ordered Cd0.5Hg0.5Se (#115) by HSE06 (remark: doubtful: it includes the strain energy of another functional's geometry) -> formation energy referenced to the F-43m phases of HgSe and CdSe 7.056 meV per atom